Within r2SCAN+D4, triclinic SbNH<sub>3</sub>Cl<sub>5</sub> (P1, triclinic) is found to have a theoretical electronic band gap of 3.74 eV.

pseudocubic CdIn<sub>2</sub>Se<sub>4</sub> was studied in r2SCAN+rVV10, where its average volume per atom equals 28.6 Å^3/atom.